Calculated properties

r2SCAN gives the (100) surface of ZrMnGe [Pnma] (ending in Zr over Mn) a Mn magnetic moment (topmost sites, within atomic spheres) of 3.81 Bohr magnetons. r2SCAN+U gives the (10-14) ZnNiO2 surface [R-3m, no. 166] (ZnNiO2-terminated, with ZnNiO2 beneath) a Ni magnetic moment (topmost sites, within atomic spheres) of 1.67 Bohr magnetons. r2SCAN predicts that the (110) La2Fe2O7 surface [Fd-3m, no. 227] (terminated by a half layer of O, with a half layer of LaFe, a half layer of O and LaFeO3 beneath) has a Fe magnetic moment (topmost sites, within atomic spheres) of 2.85 Bohr magnetons. r2SCAN+U gives the (100) CuNiCr2O8 surface [C2/m, no. 12] (O-terminated, with O and Cr beneath) a Ni magnetic moment (topmost sites, within atomic spheres) of 1.66 Bohr magnetons and a Cu magnetic moment (topmost sites, within atomic spheres) of 0.65 Bohr magnetons. r2SCAN gives the (001) surface of Gd2Mo3O12 [P-421m] (ending in O over Mo) a Gd magnetic moment (topmost sites, within atomic spheres) of 6.85 Bohr magnetons. r2SCAN gives the (110) full-Heusler Ni2MnSn surface (Ni2MnSn-terminated, with Ni2MnSn beneath) a Mn magnetic moment (topmost sites, within atomic spheres) of 4.09 Bohr magnetons. r2SCAN+U gives the (001) MgV4O10 surface [P-1, no. 2] (terminated by a half layer of Mg, with O beneath) a V magnetic moment (topmost sites, within atomic spheres) of 0.66 Bohr magnetons. r2SCAN+rVV10 predicts that the (100) C9H6CoN6O2 surface [C2/m, no. 12] (N-terminated, with N beneath) has a Co magnetic moment (topmost sites, within atomic spheres) of 2.50 Bohr magnetons. r2SCAN+U+rVV10 gives the (010) surface of MnSb2F12 [P-1] (ending in half a plane of F over Sb, half a plane of F and Mn) a Mn magnetic moment (topmost sites, within atomic spheres) of 4.24 Bohr magnetons. r2SCAN gives the (110) surface of V5S4 [I4/m] (ending in S over V) a V magnetic moment (topmost sites, within atomic spheres) of 1.58 Bohr magnetons. r2SCAN+U gives the (01-1) Co2P3O10 surface [P-1, no. 2] (O-terminated, with Co2O3 beneath) a Co magnetic moment (topmost sites, within atomic spheres) of 2.71 Bohr magnetons. r2SCAN+U predicts that the (112) surface of CoCrO4 [Cmcm] (ending in O over O, O and CrO) has a Co magnetic moment (topmost sites, within atomic spheres) of 2.50 Bohr magnetons.